Formula & System & Theory & Mean distance to the nearest neighbour [Å] & Distance between the film's outermost nuclei [Å] & Shortest distance between two atoms [Å] \\
\hline
orthorhombic nickel germanide & (001)-oriented surface, 5.7 Å film & PBEsol & 2.316 & 4.445 & 2.303 \\